Simulation summary

the reaction BH3* → BH2* + H* on Mo(110) precovered with 7.1 F per nm² (1.12 nm² cell) was studied in RPBE//rev-vdW-DF2 (remark: the layer rearranges into a higher form than its reference, and a lower one may exist; any barrier to entering the layer is left out), where its TS energy vs. gas-phase reactant equals -1.16 eV.